According to r2SCAN+rVV10, a surface Rh atom (bonded to 9 Rh, and to Br of the adsorbate; level with the adsorbate-free surface's top heavy atom; one of 8 alike) beside reacted SiBr4 (split into BrSi (on Rh) and 3 × Br (on Rh)) on bare Rh(111) surface (adsorbate coverage of 1.01 per nm²) (remark: other products may be lower) has a shortest Rh–Rh bond of 2.64 Å, a length of the longest rhodium–rhodium bond of 2.70 Å and a Rh–Br bond length to the adsorbate of 2.54 Å.
According to rev-vdW-DF2//r2SCAN+rVV10, the reaction H2 → H* + H* (on the surface's metal atoms) on bare tetragonal W2N(001), of the β-Mo2N type (1.46 nm² periodic slab model) (remark: r2SCAN+rVV10 missed its lab check on barriers; its electronic state is in doubt; the slab has a lower form) has a transition-state energy referenced to the reactants at infinite separation of -0.59 eV.
At the LAK on r2SCAN geometries level, an H atom (neighbours Zn at 1.62 Å (which has 3 O), In at 2.05 Å (4 O); nearest O at 2.63 and 2.83 Å) at an O vacancy holding one H (charge -1; as H on metal; the missing O was bonded to 2 In, 1 Ga and 1 Zn; nearest metals In at 2.1 Å, Zn at 2.1 Å, Ga at 2.1 Å, In at 2.2 Å and Zn at 3.3 Å) in amorphous mixed oxide of indium, gallium and zinc in the atomic proportions 2:1:3 (remark: such values missed their lab check, which had only other elements; a learned potential made the glass; metals trap two of the electrons, and in HSE06 such forms are almost never as stable as charge +1; includes a lasting rearrangement of the glass) shows a ²H C_Q of 0.068 MHz and an EFG asymmetry parameter η of 0.24.
According to PBE0-D3(BJ), the gas-phase reaction ZnF → Zn + F has a bond dissociation enthalpy at 298 K of 285.9 kJ mol⁻¹ and an entropy of reaction at 298 K and 1 bar of 87 J/(mol K).